Calculated properties

According to ωB97X-D3(BJ), the transition state for the gas-phase ligand-exchange reaction NbHCl4 + SiH4 → NbH2Cl3 + SiH3Cl (on the singlet potential energy surface) has an imag. freq. (abs. value) of 250 cm^-1, a length of the extra niobium-silicon bond connecting the two reaction partners of 3.14 Å, a Nb-Si Mayer bond order (extra bond between the reactants) of 0.24 and a Hirshfeld charge of the first reactant fragment of 0.03 e. According to HISS, a gallium vacancy near the interface of Al2O3 with the As-terminated (001) surface of In0.5Ga0.5As (interface 1 (Al2O3 on the upper As-terminated (001) face of In0.5Ga0.5As), 2.4 Å into In0.5Ga0.5As, bonded to 4 As) (remark: one site in one model; a metastable level in HSE06; the defect moves or rebonds away from this site; includes a wider rearrangement of the stack; not converged with the cell's size; a lower state of another sort isn't counted; the same calculation in HSE06 missed its lab check) has a thermodynamic charge transition level ε(+1/0) referenced to the In0.5Ga0.5As valence band maximum of 0.80 eV. At the ωB97M-V//ωB97X-D3(BJ) level, the gas-phase dissociation NbF4(OtBu)⁻ → NbF3(OtBu) + F⁻ (remark: not checked against measurements) shows a ΔE_diss(0 K) of 3.54 eV. At the HSE06 on r2SCAN geometries level, an H atom (neighbours In at 1.90 Å (which has 3 O), In at 2.00 Å (5 O); nearest O at 2.80 and 2.85 Å) at an O vacancy holding one H (charge 0; as H on metal; the missing O was bonded to 3 In; nearest metals In at 1.8 Å, In at 2.3 Å, In at 2.3 Å, Zn at 3.1 Å and In at 3.5 Å) in a-InZnO (In:Zn = 2:1) (remark: not checked against measurements; a learned potential made the glass; it may ionize in a larger cell; this form is never the stable one in HSE06) shows an isotropic hyperfine constant A_iso of ¹H of 215 MHz, a weakest principal hyperfine coupling to the hydrogen-1 nucleus of 210 MHz, an intermediate-magnitude principal value of the ¹H hyperfine tensor of 211 MHz and a ¹H hyperfine coupling tensor principal component (largest in magnitude) of 224 MHz. At the optB88-vdW//rev-vdW-DF2 level, adsorbed CH3N(CH3)CH2CHNCH3 on Al-terminated NiAl(100) (remark: the same calculation in rev-vdW-DF2 missed its lab check on binding energies) shows a ΔG_ads (harmonic approximation, 200 °C, 10 Pa) of -1.92 eV, a ΔG_ads (harmonic approximation, 300 °C, 10 Pa) of -1.59 eV and a ΔG_ads (harmonic approximation, 400 °C, 10 Pa) of -1.26 eV. At the LDA level, Ca-Ti co-doped wurtzite GaN with 8.33% Ca and 8.33% Ti on the cation sites ((0001) film, biaxial strain ε = 0%, one quasi-random cation arrangement in a Ga40Ca4Ti4N48 cell) (remark: the same calculation in r2SCAN+rVV10 missed its lab check) shows a high-frequency relative permittivity ε∞ perpendicular to c of 6.16 and an ε∞,∥ of 6.43. At the r²SCAN level, Si-site Sb at the commensurate B20 CoSi(001)/TiN(111) heterointerface, N-terminated on the TiN side (solute coverage 1 atom per 1.15 nm², 6:15 coincidence cell, 0° rotation, TiN strained 1.5% and -2.4%) (remark: this method missed its lab check; an idealized interface, with no sites tried inside the TiN; r2SCAN probably overstates its magnetism; may not be fully relaxed; the host has moments that may be an artifact; the interface was relaxed in a higher electronic state) shows an effect of solute on work of separation, per solute atom, Rice-Wang (positive = cohesion-enhancing, negative = embrittling), CoSi-side fracture surface carrying the solute of -1.57 eV and a change in ideal work of separation per unit area on solute segregation, solute remaining on the CoSi surface of -0.22 J/m2. According to ωB97M-V//ωB97X-D3(BJ), the gas-phase dissociative ionization e⁻ + Hf(OMe)4(SMe2) → Hf(OMe)4⁺ + Me2S + 2 e⁻ (remark: not checked against measurements) has a thermodynamic threshold (T = 0 K) of 9.54 eV. According to HSE06 at r2SCAN's lattice, Mn on Ga's site next to Si on Ga's site in wurtzite GaN (P63mc) (charge +1, Cs symmetry, local vibrational mode: the highest of 8, mainly a stretch of N-Si) has a harmonic wavenumber of 809 cm^-1. At the r2SCAN ΔSCF on r2SCAN+rVV10 geometries level, an N atom (in C2H8N, which has no bond to the surface; bonded to 2 H and 2 C; donating 2 H bonds to S) of reacted HNMe2 (turned into C2H8N (with H from the slab, with no bond to the surface)) on zinc-blende ZnS(110), with one H2S for each top Zn, a third of them split into SH and H (coverage 0.82 per nm²) (remark: not checked against measurements; the surface is metastable, as it has a lower form; other products may be lower) shows a N 1s core-level shift relative to N bonded to H and 2 C in gas-phase HNMe2 of 1.88 eV, an initial-state part of the N 1s shift (relative to N bonded to H and 2 C in gaseous HNMe2) of 3.68 eV and a final-state (screening) part of the N 1s shift (relative to N bonded to H and 2 C in gaseous HNMe2) of -1.80 eV. According to HISS, Os_Al in AlN (N↑ − N↓ equivalent to 0 μB at q = +1 and 1 μB at q = 0) (remark: such barriers missed their lab check, and real ones can be far lower) has a non-radiative electron-capture barrier by Marcus theory, starting from charge state +1 of 1.41 eV, a hole capture barrier Eb (classical, CCD, initial charge state q = 0) of 2.48 eV and a non-radiative hole-capture barrier by Marcus theory, starting from charge state 0 of 2.21 eV. At the r²SCAN level, an In atom (bonded to 5 O at 2.03 to 2.22 Å) in amorphous In-Ga-Zn oxide (In:Ga:Zn = 10:1:1) (defect-free, quenched sample 6) (remark: such values missed their lab check, which had only other elements; a learned potential made the glass) shows a ¹¹⁵In nuclear quadrupole coupling constant (C_Q) of 199 MHz and an electric-field-gradient (EFG) asymmetry η of 0.65. According to RPBE on rescaled r2SCAN geometries, interstitial Br in RhSi (Pnma) (most stable site, Br taken from HBr with release of H2) (remark: not checked against measurements; the lowest interstitial has a host atom off its site, which may take a high barrier to reach; the small cell strains the interstitial, raising its energy) has an E_sol (no ZPE) of 6.22 eV and a heat of solution with the ZPE correction calculated in r2SCAN of 6.22 eV. At the ωB97M-V//r2SCAN+rVV10 level, the reaction B(CH3)3(g) → B(CH3)2* + CH3* (dissociative adsorption) at two neighbouring top atoms (bare C and bare C) on otherwise hydrogen-covered 4H-SiC(000-1) (0.98 nm² surface cell) (remark: not checked against measurements) shows a reaction energy relative to the separated reactants of -4.15 eV. According to HSE06, the Sn_C-Mg_C associate in diamond (C) (charge +1, spin 1/2, about Cs symmetry, nucleus: C with 4 C at 1.53 to 1.54 Å, 2.37 Å from the atom with the most spin, mean of 2 alike) has a principal ¹³C hyperfine coupling constant of smallest magnitude of 6.20 MHz, a ¹³C hyperfine tensor eigenvalue with the second-largest absolute value of 6.32 MHz, a largest-magnitude principal value of the ¹³C hyperfine tensor of 13.2 MHz and a core-polarization correction to the ¹³C Fermi-contact hyperfine coupling of -2.33 MHz. At the PBEsol level, the band of the bend of CH bonded to two C and two Ta (mixed with the skeletal bend at CH bonded to two C and two Ta; the 8th highest in wavenumber of 9 such; one mode per cell) at the reacting site after the step RuCp2 → Ru(C5H5)* + C5H5* on clean Ta(110) (cell area 1.2 nm²) (remark: not checked against measurements; the product may have lower forms) shows an IIR per cell (E ⊥ surface) of 1.6 km/mol. According to ωB97M-V//r2SCAN+rVV10, the reaction Cd* + 2 F* + CH3OH(g) → Cd vacancy + CdF(OCH3)(g) + HF(g) at a top Cd atom (originally bonded to 7 F) on (111) CdF2 surface (1.50 nm² surface cell) (remark: r2SCAN+rVV10 missed its lab check on which materials etch) has an overall energy of reaction per atom etched of 5.16 eV. According to PBEsol on rescaled r2SCAN geometries, (0001) cleavage with Y replacing Ru atoms at the fracture plane in Ru (P63/mmc, hexagonal) (Γ_Y = 3.95 nm⁻² (1 per 4 primitive 2D cells), cell charge q = 0, cleaved between atomic planes spaced by 2.13 Å) (remark: not checked against measurements) has a change in rigid work of separation per Y atom relative to the pure crystal of -1.43 eV, an ideal cleavage strength (rigid separation, estimated at the opening where the r2SCAN stress peaks) of 34.7 GPa and a relative change in peak traction compared with the pure crystal, estimated at the r2SCAN peak opening of -17.6 %. At the HSE06 on r2SCAN geometries level, interstitial Fe at the 30° Shockley partial in Ge (Fd-3m) (Burgers vector 1/6⟨112⟩, line along ⟨110⟩, glide plane (111), core structure: glide set, with its core atoms paired along the line, one defect per 16.1 Å of line) (remark: the same calculation in r2SCAN missed its lab check in Si; an electronic state is unsure) shows a dislocation binding energy with the Fermi level at the middle of the band gap, positive if attractive, defect charge +1 in the bulk and -1 at the dislocation core of 0.36 eV and a segregation energy to the dislocation for charge state 0, sign chosen so that positive means attraction of 0.72 eV. At the RPBE level, Rh (Fm-3m, cubic) (under uniaxial tension along [211], all other stress components relaxed) (remark: past the first instability in r2SCAN) shows a true stress at 10% elongation of 23.9 GPa, a true stress at 12.5% elongation of 25.7 GPa, a true stress at 15% elongation of 25.9 GPa and a true stress at 17.5% elongation of 25.2 GPa. At the PBEsol level, amorphous-phase Co20Si80 (melt-and-quench model, FM starting guess for the moments) (remark: not fully relaxed; a learned potential made the glass) shows a mean absolute magnetic moment per atom of 0.00 μB and a maximum on-site moment magnitude of 0.00 μB. At the HSE06 ΔSCF on r2SCAN+rVV10 geometries level, a surface Si atom (bonded to N and 2 Si, and to F of the adsorbate; 1.6 Å below the adsorbate-free surface's top heavy atom) beside reacted XeF2 (split into Xe (with no bond to the surface) and 2 × F (on Si)) on silicon (100) surface (2×1) whose dimers each carry one hydrogen atom and one NH2 group, with all the groups on the same side of the row (surface coverage 0.85 nm⁻²) (remark: its lab check passed, but had no case like this; other products may be lower) shows a Si 2p3/2 binding energy (referenced to the vacuum level of the adsorbate-free surface, calibrated to one measured line) of 104.96 eV and a Si 2p3/2 chemical shift referenced to the substrate's own Si 2p3/2 line of 1.61 eV. At the TASK on r2SCAN geometries level, cubic SrTiO3 (Pm-3m) with W on 6.25% of the Ti sites (1.0×10²¹ cm⁻³) (periodic array of neutral dopants, at the undoped r2SCAN lattice, no spin-orbit coupling) (remark: not checked against measurements) shows a penetration of the Fermi level into the conduction band of 0.258 eV. According to harmonic transition-state theory on RPBE//rev-vdW-DF2, the reaction SiH3Cl* → SiH3* + Cl* on Si-terminated PtSi(011) (axes b < a < c) precovered with 6.3 Cl per nm² (1.58 nm² cell) (remark: the layer rearranges into a higher form than its reference, and a lower one may exist; the surface itself rearranges) has a log₁₀(k_−1/s⁻¹), reverse step, per site with θ = 1 for each reacting adsorbate, T = 300 °C of -0.1.